Relaxed structures from a DFT study of Ge on Se's site in MgZn3Se4 (P-43m)

They can include metastable forms and reference structures, such as a clean host or a free molecule. Learned potentials proposed many of the starting structures, and made any amorphous part.

A periodic cell (GeMg6Se23Zn18, charge +1, net moment 1 μB), relaxed in r2SCAN:
48
Lattice="-5.7376 -5.7376 5.7376 -5.7376 5.7376 5.7376 -5.7376 0 -11.4751" pbc="T T T"
Se -9.983 -1.54 -7.196
Se -7.268 1.42 -7.174
Zn -8.473 -2.972 -5.842
Mg -5.719 -0.016 -5.778
Zn -8.618 2.822 -5.715
Se -7.172 -1.496 -4.293
Se -9.988 1.406 -4.298
Se -12.961 4.222 -4.212
Ge -9.73 -4.018 -4.03
Zn -11.578 -2.991 -2.871
Zn -8.573 -0.029 -2.886
Zn -2.869 -0.013 -2.915
Zn -11.393 2.82 -2.916
Zn -5.689 2.815 -2.883
Se -12.856 1.41 -1.566
Se -7.22 -4.237 -1.537
Se -15.688 -1.476 -1.481
Se -9.989 -1.523 -1.532
Se -4.233 -1.482 -1.477
Se -7.183 1.444 -1.498
Se -9.98 4.229 -1.481
Zn -8.603 -2.859 -0.004
Mg -11.427 -0.028 -0.04
Mg -5.729 -0.023 -0.024
Zn -8.56 2.822 -0.004
Se -9.988 -4.295 1.425
Se -12.874 -1.535 1.412
Se -9.979 1.439 1.444
Se -7.191 -1.482 1.451
Se -4.272 1.44 1.458
Se -7.182 4.255 1.455
Zn -5.706 -2.874 2.828
Zn -11.408 2.871 2.83
Zn -14.207 -0.173 2.893
Zn -8.582 -0.013 2.859
Zn -2.914 -0.02 2.885
Zn -5.719 2.842 2.853
Se -7.237 -4.219 4.224
Se -10.004 -1.478 4.243
Se -7.178 1.451 4.264
Mg -6.079 5.425 5.419
Zn -8.645 -2.865 5.747
Mg -5.732 -0.059 5.724
Mg -11.494 -0.016 5.684
Zn -8.599 2.822 5.73
Se -7.216 -1.505 7.199
Se -10.026 1.441 7.167
Zn -8.597 0.001 8.542

A periodic cell (GeMg12Se47Zn36, charge -2), relaxed in r2SCAN:
96
Lattice="5.7376 11.4751 5.7376 5.7376 5.7376 -11.4751 -5.7376 11.4751 -5.7376" pbc="T T T"
Zn 2.739 17.328 -14.464
Zn 0.007 14.376 -14.334
Se 1.49 15.718 -12.932
Zn 2.904 8.628 -11.467
Zn 2.857 14.324 -11.489
Mg 0.004 17.223 -11.537
Zn 2.879 20.101 -11.526
Se 4.241 10.029 -9.981
Se 1.463 12.939 -10.022
Se 4.268 15.733 -10.017
Se -1.463 15.761 -10.038
Se 1.473 18.692 -10.039
Se 4.264 21.495 -10.008
Zn 5.85 8.509 -8.704
Zn 2.901 5.755 -8.59
Zn -2.851 11.493 -8.578
Zn 2.847 11.471 -8.621
Zn -0.005 14.341 -8.645
Zn 5.732 14.327 -8.619
Zn 2.858 17.212 -8.638
Zn 5.732 20.093 -8.621
Zn 2.859 22.954 -8.614
Se 4.233 7.24 -7.183
Se 1.437 10.023 -7.2
Se 7.198 10.051 -7.175
Se 4.251 12.948 -7.208
Se -1.443 12.976 -7.244
Se 1.468 15.747 -7.23
Se 7.197 15.733 -7.218
Se 4.273 18.672 -7.228
Se 1.458 21.478 -7.216
Se 7.202 21.48 -7.219
Se 4.256 24.416 -7.212
Mg 0.001 17.213 -5.761
Zn 2.881 20.081 -5.757
Mg 5.735 22.949 -5.751
Zn -2.857 8.639 -5.731
Zn 2.832 8.603 -5.744
Mg -0.062 11.484 -5.733
Mg 5.715 11.476 -5.737
Zn 2.84 14.337 -5.743
Zn 8.586 14.324 -5.729
Mg 5.744 17.211 -5.744
Zn -2.967 14.243 -5.631
Se 1.453 7.203 -4.276
Se 4.246 10.01 -4.27
Ge -4.349 12.895 -4.35
Se 7.167 12.937 -4.256
Se 1.437 12.955 -4.265
Se 4.26 15.741 -4.281
Se 9.962 15.709 -4.271
Se -1.437 15.785 -4.281
Se 1.483 18.674 -4.31
Se 7.213 18.679 -4.28
Se 4.269 21.479 -4.284
Se -1.46 9.984 -4.246
Zn 2.853 5.735 -2.892
Zn -0.015 8.589 -2.884
Zn 5.732 8.6 -2.898
Zn 2.838 11.474 -2.88
Zn 5.72 14.344 -2.858
Zn -0.052 14.363 -2.859
Zn -2.858 17.174 -2.863
Zn 2.862 17.216 -2.879
Zn 0.011 20.062 -2.889
Zn 5.744 20.077 -2.88
Zn 0.01 2.891 -2.837
Se 1.494 4.292 -1.499
Se -1.462 7.181 -1.464
Se 4.268 7.211 -1.487
Se 1.458 9.996 -1.47
Se -1.451 12.946 -1.45
Se 4.249 12.934 -1.467
Se 7.194 15.742 -1.471
Se 1.468 15.757 -1.475
Se -1.473 18.692 -1.475
Se 4.265 18.68 -1.483
Se 1.47 21.447 -1.515
Mg 0.001 5.683 0.001
Zn 2.856 8.59 -0.006
Mg -0.012 11.476 -0.013
Mg 5.733 11.473 0.005
Zn 8.597 14.339 0.004
Zn 2.855 14.355 -0.007
Mg -0.005 17.226 -0.007
Mg 5.726 17.212 -0.006
Se 1.449 12.949 1.448
Se 1.466 7.183 1.465
Se 4.259 9.995 1.458
Se 7.197 12.941 1.473
Se 4.259 15.742 1.461
Se 1.462 18.692 1.46
Zn 2.851 11.488 2.849
Zn 2.861 17.219 2.858
Se 4.233 12.941 4.231
Mg 5.717 11.448 5.714

A periodic cell (GeMg12Se47Zn36, net moment 2 μB), relaxed in r2SCAN:
96
Lattice="5.7376 11.4751 5.7376 5.7376 5.7376 -11.4751 -5.7376 11.4751 -5.7376" pbc="T T T"
Ge 1.522 18.718 -15.628
Zn 0.015 14.331 -14.348
Se 1.496 15.723 -12.971
Zn 2.875 14.336 -11.503
Mg 0.018 17.202 -11.523
Zn 2.863 20.055 -11.502
Se 4.192 10.06 -10.035
Se 1.454 12.948 -10.032
Se 7.205 12.926 -10.002
Se -1.452 15.731 -10.032
Se 4.263 15.724 -10.008
Se 1.463 18.662 -10.02
Se 4.256 21.457 -10.023
Zn 5.666 8.635 -8.73
Zn 2.821 11.495 -8.607
Zn 8.579 11.453 -8.584
Zn 0.008 14.342 -8.634
Zn 5.727 14.325 -8.608
Zn 2.857 17.194 -8.616
Zn 0.004 20.058 -8.611
Zn 5.729 20.064 -8.622
Zn 2.867 22.931 -8.619
Se 4.269 7.206 -7.233
Se 1.477 9.983 -7.214
Se 7.174 9.981 -7.22
Se -1.452 12.919 -7.22
Se 4.257 12.926 -7.207
Se 1.46 15.724 -7.208
Se 7.209 15.723 -7.214
Se 4.265 18.66 -7.219
Se 1.471 21.462 -7.213
Se 7.196 21.47 -7.229
Se 4.269 24.403 -7.222
Zn -2.803 14.383 -5.804
Mg 11.441 17.168 -5.77
Zn 8.587 20.079 -5.75
Mg 5.734 22.936 -5.751
Zn 2.878 25.804 -5.753
Zn 2.88 8.588 -5.746
Mg 0.018 11.45 -5.739
Mg 5.725 11.455 -5.738
Zn 2.863 14.327 -5.74
Zn 8.602 14.32 -5.738
Mg 0.001 17.19 -5.726
Mg 5.733 17.189 -5.749
Zn 2.878 20.065 -5.749
Se 1.498 7.164 -4.281
Se -1.387 9.916 -4.293
Se 4.266 9.984 -4.266
Se 1.47 12.926 -4.265
Se 7.196 12.927 -4.273
Se 4.267 15.722 -4.274
Se 10.003 15.724 -4.266
Se 1.476 18.666 -4.271
Se 7.202 18.663 -4.288
Se 4.272 21.465 -4.274
Se -1.469 15.724 -4.244
Zn -2.813 11.409 -2.994
Zn 2.896 5.71 -2.888
Zn 0.045 8.543 -2.864
Zn 2.862 11.448 -2.865
Zn 5.731 14.327 -2.868
Zn 2.87 17.188 -2.873
Zn 8.602 17.209 -2.875
Zn 0.006 20.059 -2.868
Zn 5.747 20.065 -2.879
Zn 2.873 22.931 -2.88
Zn 0.002 14.303 -2.843
Se 1.473 4.258 -1.487
Se -1.457 7.183 -1.475
Se 4.276 7.178 -1.466
Se 1.476 9.975 -1.462
Se -1.464 12.904 -1.471
Se 4.27 12.919 -1.471
Se 1.473 15.727 -1.469
Se 7.211 15.727 -1.48
Se -1.468 18.662 -1.471
Se 4.28 18.655 -1.487
Se 1.487 21.461 -1.468
Mg 0.003 5.723 0
Zn 2.878 8.577 0.002
Mg 0.002 11.453 -0.001
Mg 5.744 11.454 -0.001
Zn 2.872 14.322 -0.007
Mg 0 17.193 0
Mg 5.746 17.19 -0.005
Zn 2.891 20.046 -0.005
Se 4.275 9.985 1.47
Se 1.472 12.926 1.465
Se 7.216 12.93 1.462
Se 4.273 15.724 1.461
Se 1.477 18.663 1.458
Zn 2.871 11.459 2.863
Zn 5.74 14.322 2.858
Zn 2.877 17.197 2.859
Se 4.265 12.941 4.265

A periodic cell (GeMg12Se47Zn36, charge +2), relaxed in r2SCAN:
96
Lattice="5.7376 11.4751 5.7376 5.7376 5.7376 -11.4751 -5.7376 11.4751 -5.7376" pbc="T T T"
Ge 0.816 18.033 -15.186
Zn 2.901 11.482 -14.303
Zn 0.179 14.33 -14.197
Se 4.29 12.938 -12.882
Se 1.543 15.701 -12.719
Zn 2.809 8.653 -11.459
Mg 0.009 11.506 -11.469
Zn -2.83 14.375 -11.47
Mg 5.695 17.228 -11.501
Zn 2.855 20.057 -11.5
Mg 5.754 11.508 -11.398
Mg 5.764 22.948 -11.419
Zn 2.967 14.292 -11.321
Mg 0.016 17.215 -11.341
Se 4.185 10.082 -10.007
Se 1.471 12.931 -9.95
Se 7.238 12.984 -9.958
Se 4.253 21.472 -10.032
Se 7.236 24.427 -9.97
Se -1.477 15.733 -9.93
Se 4.322 15.775 -9.926
Se 1.502 18.706 -9.944
Zn 5.535 8.624 -8.671
Zn 0.012 8.644 -8.559
Zn 8.574 11.457 -8.599
Zn 0.043 14.347 -8.583
Zn 5.759 14.365 -8.558
Zn 5.723 20.099 -8.609
Zn 2.924 22.938 -8.592
Zn 2.876 5.911 -8.462
Zn 2.855 11.512 -8.518
Zn 2.887 17.228 -8.545
Zn 0.028 20.091 -8.546
Se 7.172 9.947 -7.269
Se -1.437 12.894 -7.186
Se 4.31 12.959 -7.155
Se 1.487 15.741 -7.167
Se 7.287 15.836 -7.183
Se 4.315 18.691 -7.175
Se 9.984 18.761 -7.222
Se 1.511 21.508 -7.177
Se 7.187 21.504 -7.218
Se 4.293 24.461 -7.224
Se 1.48 10.02 -7.138
Se 4.26 7.282 -6.998
Mg 10.745 16.525 -6.465
Zn -2.535 14.667 -6.067
Zn 8.3 14.003 -6.037
Mg 0.047 5.744 -5.73
Zn -2.821 8.571 -5.695
Mg 5.744 11.414 -5.73
Mg 0.033 11.475 -5.654
Zn 2.892 14.351 -5.702
Mg 0.035 17.222 -5.705
Mg 5.761 17.243 -5.672
Zn 2.924 20.11 -5.732
Zn 2.836 8.694 -5.577
Se 1.537 18.674 -4.281
Se 1.469 7.199 -4.205
Se -1.4 9.934 -4.242
Se 4.296 10.046 -4.168
Se 7.207 12.934 -4.24
Se 1.504 12.958 -4.229
Se -1.456 15.739 -4.232
Se 4.285 15.763 -4.25
Se 7.228 18.719 -4.22
Se 4.297 21.507 -4.244
Se 10.533 16.258 -3.957
Zn -2.872 11.277 -2.896
Zn 0.125 20.085 -2.939
Zn 2.866 22.969 -2.901
Zn 2.884 5.777 -2.829
Zn 0.043 8.588 -2.775
Zn 2.896 11.522 -2.797
Zn 0.017 14.299 -2.828
Zn 5.734 14.396 -2.848
Zn 2.898 17.216 -2.83
Se -1.536 12.903 -1.536
Se 1.458 15.768 -1.464
Se 7.266 15.766 -1.488
Se -1.391 18.69 -1.487
Se 1.427 4.29 -1.448
Se 4.289 7.218 -1.412
Se 1.497 10.028 -1.42
Se 4.305 12.995 -1.43
Se 4.296 18.686 -1.449
Se 1.524 21.483 -1.446
Zn 2.896 8.633 0.035
Mg 5.766 11.497 0.005
Zn 2.887 14.404 0.002
Se 1.427 13.001 1.408
Se 4.309 10.044 1.515
Se 7.236 12.969 1.459
Se 4.291 15.777 1.48
Zn 2.855 11.612 2.756
Zn 5.761 14.346 2.82

A periodic cell (GeMg12Se47Zn36, charge +4), relaxed in r2SCAN:
96
Lattice="5.7376 11.4751 5.7376 5.7376 5.7376 -11.4751 -5.7376 11.4751 -5.7376" pbc="T T T"
Ge 0.274 17.526 -16.892
Zn 2.876 11.456 -14.28
Zn 3.17 16.853 -13.985
Se 4.236 12.962 -12.907
Se 1.392 15.724 -12.896
Se 4.211 18.717 -12.94
Se 4.25 24.469 -12.924
Mg 5.692 17.231 -11.465
Mg 5.714 11.524 -11.444
Zn 2.842 14.32 -11.403
Mg -0.022 17.23 -11.396
Zn 2.794 20.051 -11.397
Mg 5.722 22.926 -11.442
Se 7.112 18.803 -10.051
Se 4.21 10.04 -10.02
Se 1.414 12.944 -9.989
Se 7.171 12.988 -9.98
Se -1.51 15.766 -9.962
Se 4.231 15.771 -9.983
Se 4.206 21.5 -10.005
Se 7.181 24.374 -9.968
Se 1.425 18.687 -9.942
Zn 8.384 17.328 -8.761
Zn 2.789 11.515 -8.574
Zn 8.524 11.507 -8.634
Zn 5.646 14.33 -8.616
Zn -0.019 14.362 -8.615
Zn 2.821 17.208 -8.565
Zn 5.65 20.142 -8.566
Zn 5.753 25.769 -8.601
Zn -0.063 8.644 -8.541
Zn 2.863 22.927 -8.532
Zn 5.338 8.963 -8.236
Se 4.218 7.174 -7.16
Se 1.447 10.007 -7.179
Se 7.197 10.02 -7.18
Se -1.483 12.915 -7.187
Se 4.242 12.945 -7.185
Se 1.429 15.737 -7.181
Se 7.221 15.759 -7.182
Mg 10.006 15.794 -7.154
Se 4.247 18.686 -7.198
Se 1.433 21.481 -7.169
Se 7.19 21.463 -7.174
Se 4.242 24.459 -7.205
Se 10.049 18.576 -7.092
Zn -2.552 14.699 -6.049
Zn 2.896 20.127 -5.753
Zn 2.863 2.928 -5.73
Zn 2.798 8.606 -5.681
Mg 0.019 11.489 -5.694
Mg 5.68 11.474 -5.696
Zn 2.835 14.349 -5.727
Mg -0.009 17.222 -5.723
Mg 5.689 17.244 -5.702
Zn 8.514 20.081 -5.66
Mg 5.697 22.954 -5.724
Zn 8.407 14.169 -5.621
Se 10.063 15.841 -4.38
Se -1.475 9.979 -4.278
Se 4.253 15.738 -4.265
Se 1.554 18.64 -4.299
Se 1.423 7.194 -4.243
Se 4.235 9.989 -4.246
Se 1.473 12.944 -4.245
Se -1.484 15.762 -4.205
Se 7.133 18.705 -4.231
Se 4.212 21.508 -4.214
Se 7.117 12.898 -4.147
Zn 0.089 19.938 -3.025
Zn 2.85 5.793 -2.851
Zn 2.857 11.464 -2.853
Zn 0.03 14.309 -2.859
Zn 8.531 17.272 -2.871
Zn 2.821 23.02 -2.905
Zn 0.008 8.572 -2.82
Zn 5.695 8.62 -2.83
Zn 5.667 14.391 -2.799
Zn 2.896 17.17 -2.83
Se 1.402 4.291 -1.454
Se 1.435 15.756 -1.462
Se 7.2 15.774 -1.478
Se 4.238 7.225 -1.412
Se 1.437 10.03 -1.44
Se 4.231 12.945 -1.442
Se 4.207 18.705 -1.427
Se 1.316 21.573 -1.366
Zn 2.806 8.609 -0.001
Mg 5.728 11.507 -0.001
Zn 2.883 14.4 -0.016
Mg 5.696 17.206 0.024
Zn 2.814 20.025 0.082
Se 4.247 10.038 1.542
Se 7.185 12.973 1.452
Se 4.255 15.72 1.53
Zn 5.747 14.311 2.866

A periodic cell (GeMg12Se47Zn36, charge -1, net moment 1 μB), relaxed in r2SCAN:
96
Lattice="5.7376 11.4751 5.7376 5.7376 5.7376 -11.4751 -5.7376 11.4751 -5.7376" pbc="T T T"
Ge 1.52 18.748 -15.666
Zn 2.761 17.164 -14.438
Zn 2.852 22.889 -14.352
Se 4.247 18.639 -12.953
Se 4.25 24.405 -12.961
Se 4.264 12.906 -12.944
Se 1.46 15.675 -12.926
Mg 5.73 11.418 -11.474
Zn 2.867 14.308 -11.474
Mg -0.004 17.211 -11.528
Mg 5.721 17.206 -11.485
Zn 2.854 20.071 -11.529
Se 4.193 10.027 -10.004
Se 1.45 12.93 -10.022
Se 7.195 12.917 -10.013
Se -1.476 15.745 -10.048
Se 4.265 15.727 -10.011
Se 1.456 18.677 -10.032
Se 4.248 21.471 -10.029
Zn 5.667 8.499 -8.695
Zn 2.824 11.48 -8.596
Zn -0.007 14.348 -8.647
Zn 5.731 14.323 -8.614
Zn 2.855 17.207 -8.631
Zn 5.718 20.078 -8.628
Zn 2.856 22.941 -8.629
Zn 5.723 25.812 -8.615
Se -1.457 12.94 -7.278
Se 4.188 7.199 -7.18
Se 1.421 10.008 -7.205
Se 7.158 9.988 -7.22
Se 4.248 12.944 -7.204
Se 1.453 15.746 -7.226
Se 7.199 15.735 -7.216
Se 4.256 18.671 -7.227
Se 1.452 21.476 -7.227
Se 7.181 21.475 -7.235
Se 4.242 24.404 -7.224
Mg 5.728 11.466 -5.753
Zn -2.999 14.225 -5.803
Mg 5.721 17.2 -5.756
Zn 2.851 20.073 -5.762
Mg 5.722 22.944 -5.758
Zn 2.824 8.614 -5.735
Mg -0.065 11.475 -5.738
Zn 2.834 14.339 -5.745
Zn 8.601 14.335 -5.744
Mg -0.03 17.191 -5.742
Zn 8.588 20.09 -5.75
Se 1.446 7.197 -4.281
Se -1.461 9.942 -4.272
Se 4.245 10.012 -4.277
Se 1.432 12.94 -4.278
Se 7.187 12.943 -4.279
Se -1.506 15.717 -4.312
Se 4.246 15.739 -4.285
Se 10 15.745 -4.285
Se 1.452 18.673 -4.293
Se 7.185 18.669 -4.293
Se 4.252 21.464 -4.3
Zn 2.871 5.746 -2.907
Zn -0.008 8.576 -2.866
Zn 5.724 8.602 -2.896
Zn 2.835 11.473 -2.88
Zn -0.075 14.328 -2.881
Zn 5.711 14.337 -2.883
Zn 2.841 17.203 -2.882
Zn 8.589 17.208 -2.88
Zn -0.009 20.066 -2.876
Zn 5.724 20.073 -2.89
Zn 2.864 22.941 -2.888
Se 1.459 4.293 -1.541
Se 4.265 7.205 -1.483
Se 1.458 9.992 -1.467
Se 4.245 12.935 -1.482
Se 1.437 15.729 -1.495
Se 7.178 15.73 -1.487
Se 4.251 18.664 -1.497
Se 1.458 21.474 -1.484
Mg 0.009 0.021 -0.008
Zn 2.855 8.586 -0.002
Mg 5.716 11.462 -0.017
Zn 2.845 14.345 -0.022
Zn 8.584 14.336 -0.014
Mg -0.02 17.199 -0.02
Mg 5.72 17.207 -0.016
Zn 2.864 20.07 -0.013
Se 7.183 12.929 1.447
Se 4.239 15.74 1.441
Se 1.444 18.67 1.443
Se 4.258 9.996 1.462
Se 1.458 12.937 1.457
Zn 5.723 14.353 2.846
Zn 2.847 17.214 2.849
Zn 2.86 11.473 2.861
Se 4.257 12.949 4.254

A periodic cell (GeMg12Se47Zn36, charge +1, net moment 1 μB), relaxed in r2SCAN:
96
Lattice="5.7376 11.4751 5.7376 5.7376 5.7376 -11.4751 -5.7376 11.4751 -5.7376" pbc="T T T"
Ge 1.644 19.166 -15.24
Se 1.577 21.117 -13.316
Se 1.466 15.793 -12.977
Se 4.231 12.936 -12.928
Se 4.263 24.405 -12.939
Mg 5.714 11.472 -11.463
Zn 2.845 14.364 -11.487
Mg -0.03 17.215 -11.49
Zn 2.943 20.012 -11.511
Se 4.063 10.104 -10.079
Se 1.485 18.668 -10.053
Se 4.242 21.485 -10.05
Se 1.399 13.007 -10.021
Se 4.289 15.722 -10.025
Se -1.508 15.754 -10.014
Se 7.234 18.695 -9.975
Se 7.185 24.429 -10.005
Zn 5.147 8.313 -8.934
Zn -2.905 11.521 -8.561
Zn 2.747 11.54 -8.592
Zn 5.752 14.321 -8.626
Zn -0.026 14.4 -8.588
Zn 2.893 17.205 -8.644
Zn 8.606 17.205 -8.591
Zn 0.021 20.068 -8.641
Zn 5.691 20.082 -8.634
Zn 2.846 22.955 -8.647
Zn 8.574 22.953 -8.606
Zn 5.73 25.815 -8.601
Se 1.417 10.022 -7.194
Se 4.3 12.887 -7.243
Se -1.481 12.975 -7.167
Se 1.519 15.732 -7.223
Se 7.199 15.734 -7.211
Se 4.244 18.696 -7.217
Se 9.967 18.739 -7.183
Se 1.465 21.486 -7.23
Se 7.109 21.521 -7.244
Se 4.224 24.435 -7.231
Se 4.076 7.135 -7.146
Mg 5.789 11.265 -5.957
Zn 2.911 14.306 -5.759
Mg 5.709 17.207 -5.767
Mg 0.135 17.293 -5.777
Zn 8.464 20.117 -5.79
Zn -2.892 8.636 -5.704
Zn 2.765 8.618 -5.692
Mg -0.019 11.488 -5.71
Zn 8.576 14.315 -5.748
Zn -2.721 14.463 -5.693
Mg 11.292 17.23 -5.696
Zn 2.881 20.132 -5.736
Mg 5.679 22.986 -5.735
Se 7.155 12.829 -4.397
Se 4.304 9.973 -4.339
Se 1.515 12.919 -4.288
Se 4.264 15.736 -4.284
Se -1.278 15.811 -4.273
Se 7.144 18.687 -4.28
Se 1.414 7.18 -4.234
Se -1.478 10.028 -4.234
Se 9.935 15.728 -4.224
Se 1.506 18.755 -4.219
Se 4.236 21.533 -4.231
Zn 2.855 5.738 -2.854
Zn 2.912 11.441 -2.904
Zn 0.123 14.347 -2.862
Zn 5.703 14.252 -2.949
Zn -2.79 17.199 -2.935
Zn 2.901 17.238 -2.864
Zn 8.458 17.165 -2.854
Zn 5.699 20.099 -2.866
Zn 0.008 2.894 -2.842
Zn -0.035 8.59 -2.835
Zn -2.718 11.527 -2.761
Zn -0.004 20.12 -2.818
Se 4.302 7.195 -1.489
Se 1.52 9.962 -1.497
Se 4.269 12.905 -1.477
Se 7.106 15.667 -1.489
Se 1.479 4.255 -1.406
Se -1.272 12.931 -1.4
Se 1.53 15.762 -1.448
Se 4.254 18.72 -1.435
Se 1.426 21.578 -1.357
Zn 2.905 8.582 -0.005
Mg 5.744 11.46 0.007
Zn 2.897 14.325 0.006
Zn 8.565 14.342 -0.006
Mg 0.011 17.204 -0.008
Mg 5.703 17.194 0
Mg 0.128 11.404 0.05
Se 1.491 7.178 1.458
Se 4.271 10.004 1.487
Se 7.182 12.955 1.49
Se 4.26 15.744 1.501

A periodic cell (GeMg12Se47Zn36, charge +3, net moment 1 μB), relaxed in r2SCAN:
96
Lattice="5.7376 11.4751 5.7376 5.7376 5.7376 -11.4751 -5.7376 11.4751 -5.7376" pbc="T T T"
Zn 0.069 14.356 -14.361
Se 1.462 15.752 -12.905
Mg 5.742 11.527 -11.453
Zn -2.837 14.371 -11.485
Zn 2.82 20.072 -11.499
Zn 2.903 14.323 -11.429
Mg -0.005 17.235 -11.429
Ge 5.825 6.568 -10.657
Se 4.197 10.081 -10.053
Se 4.243 21.479 -10.06
Se 1.469 12.937 -10.025
Se -1.473 15.753 -9.985
Se 4.301 15.763 -10.007
Se 1.477 18.689 -9.996
Zn 5.448 8.565 -8.666
Zn -0.024 8.633 -8.588
Zn 2.844 11.523 -8.571
Zn 8.568 11.468 -8.621
Zn 0.029 14.341 -8.646
Zn 5.727 14.335 -8.619
Zn 2.871 17.206 -8.614
Zn 0.01 20.084 -8.601
Zn 5.693 20.116 -8.619
Zn 2.902 22.926 -8.594
Se 7.163 9.866 -7.37
Se 4.285 24.47 -7.26
Se 4.202 7.171 -7.152
Se 1.473 10.017 -7.206
Se -1.446 12.893 -7.24
Se 4.308 12.942 -7.201
Se 1.484 15.717 -7.228
Se 7.265 15.77 -7.185
Se 4.293 18.674 -7.239
Se 1.486 21.487 -7.204
Se 7.188 21.49 -7.238
Se 10.119 18.649 -7
Zn -2.519 14.647 -6.068
Mg 5.763 11.378 -5.824
Zn 2.89 14.335 -5.752
Mg 0.03 17.191 -5.768
Zn 2.945 20.118 -5.786
Mg 5.73 22.98 -5.772
Zn 2.841 8.64 -5.7
Mg 0.046 11.491 -5.726
Zn 8.478 14.193 -5.724
Mg 5.726 17.238 -5.726
Zn 8.505 20.142 -5.705
Se 1.613 18.582 -4.376
Se 1.47 7.198 -4.265
Se -1.429 9.967 -4.316
Se 4.299 9.999 -4.277
Se 1.518 12.933 -4.271
Se 7.178 12.873 -4.263
Se 4.306 15.716 -4.29
Se 10.125 15.943 -4.317
Se 7.173 18.708 -4.263
Se 4.281 21.51 -4.275
Se -1.438 15.737 -4.24
Zn 0.27 19.939 -3.001
Zn 0.064 2.835 -2.859
Zn -2.838 5.737 -2.85
Zn 2.886 5.786 -2.869
Zn 0.046 8.587 -2.851
Zn 2.902 11.45 -2.876
Zn 0.093 14.323 -2.882
Zn 5.725 14.329 -2.867
Zn 2.955 17.171 -2.853
Zn 2.836 22.933 -2.906
Zn 8.511 17.261 -2.836
Zn -2.509 11.125 -2.56
Se 1.455 4.3 -1.452
Se -1.456 7.226 -1.466
Se 1.497 10.012 -1.454
Se 4.285 12.926 -1.47
Se -1.443 12.962 -1.487
Se 7.202 15.724 -1.487
Se 1.495 15.756 -1.466
Se -1.421 18.74 -1.485
Se 1.44 21.469 -1.472
Se 4.287 7.222 -1.441
Se 4.283 18.678 -1.45
Zn 2.885 8.613 0.008
Mg 0.035 11.491 0.006
Mg 5.768 11.488 -0.004
Zn 2.943 14.382 -0.033
Mg 0.018 17.209 0.006
Mg 5.746 17.187 0.014
Zn 2.847 20.047 -0.011
Se 1.475 13.027 1.438
Se 1.495 7.237 1.483
Se 7.23 12.955 1.457
Se 4.304 15.713 1.525
Se 1.485 18.674 1.471
Se 4.338 10.017 1.562
Zn 2.732 11.503 2.723
Mg 4.63 10.233 4.477

A periodic cell (GeMg12Se47Zn36, charge +2), relaxed in r2SCAN:
96
Lattice="5.7376 11.4751 5.7376 5.7376 5.7376 -11.4751 -5.7376 11.4751 -5.7376" pbc="T T T"
Zn 1.847 19.954 -14.236
Zn 3.156 16.812 -14.043
Se 4.133 18.764 -13.011
Se 1.424 15.658 -12.927
Mg 5.757 11.435 -11.454
Zn 2.902 14.28 -11.455
Mg 0.012 17.231 -11.509
Mg 5.694 17.234 -11.5
Zn 2.909 20.199 -11.231
Se 4.346 9.844 -10.013
Se 1.524 12.872 -10.009
Se -1.439 15.748 -10.036
Se 4.244 15.756 -10.027
Se 1.457 18.691 -10.01
Se 4.367 21.544 -9.893
Ge 5.544 7.679 -9.505
Zn 0.079 14.346 -8.674
Zn 2.909 11.403 -8.579
Zn 5.727 14.362 -8.627
Zn 2.859 17.221 -8.601
Zn 5.775 20.063 -8.551
Zn 2.841 22.972 -8.586
Zn 5.698 25.727 -8.639
Se 4.312 7.17 -7.36
Se -1.409 12.924 -7.266
Se 1.456 9.973 -7.249
Se 4.259 12.945 -7.243
Se 7.195 15.737 -7.234
Se 1.443 15.764 -7.202
Se 4.263 18.671 -7.205
Se 1.455 21.471 -7.219
Se 7.198 21.515 -7.198
Se 4.25 24.415 -7.18
Se 7.465 10.292 -6.965
Zn -2.543 14.674 -6.151
Zn 2.896 8.635 -5.816
Mg 0.043 11.473 -5.752
Zn 8.551 14.299 -5.764
Zn 2.875 14.366 -5.771
Mg 5.73 17.195 -5.75
Mg 11.161 17.22 -5.75
Zn 2.861 20.079 -5.754
Zn 8.554 20.07 -5.792
Mg 5.656 11.521 -5.689
Mg -0.004 17.253 -5.705
Mg 5.71 22.941 -5.722
Se 1.519 7.195 -4.356
Se -1.422 9.966 -4.308
Se 4.249 9.97 -4.278
Se 1.484 12.942 -4.299
Se 7.174 12.949 -4.254
Se 4.247 15.751 -4.276
Se 7.2 18.665 -4.288
Se 4.231 21.484 -4.261
Se 9.929 15.643 -4.241
Se -1.551 15.721 -4.237
Se 1.454 18.726 -4.244
Zn -2.855 5.727 -2.869
Zn 2.89 5.755 -2.934
Zn 0.07 8.542 -2.896
Zn 5.721 8.596 -2.852
Zn 2.859 11.459 -2.876
Zn 0.057 14.332 -2.918
Zn 5.703 14.344 -2.874
Zn 8.527 17.136 -2.879
Zn 2.852 17.223 -2.881
Zn 5.701 20.052 -2.916
Zn 0.055 20.206 -2.853
Zn 2.824 22.962 -2.89
Se 1.428 4.28 -1.551
Se -1.423 7.179 -1.472
Se 4.241 7.189 -1.473
Se 1.436 10.015 -1.48
Se 4.239 12.933 -1.487
Se 1.443 15.74 -1.495
Se 7.149 15.734 -1.452
Se 4.226 18.71 -1.475
Se -1.362 18.789 -1.451
Se 1.431 21.635 -1.362
Zn 2.86 8.621 -0.02
Mg 5.73 11.481 -0.033
Zn 2.85 14.339 -0.028
Zn 8.594 14.366 -0.016
Mg 0.015 17.22 -0.005
Mg 5.694 17.234 -0.021
Zn 2.81 20.098 -0.025
Se 4.269 10.013 1.434
Se 7.205 12.949 1.438
Se 1.422 12.954 1.423
Se 4.239 15.75 1.432
Se 1.461 7.219 1.453
Se 1.489 18.675 1.467
Zn 2.819 11.448 2.781
Zn 5.697 14.316 2.779
Zn 2.942 5.959 2.909
Se 4.178 12.972 4.146
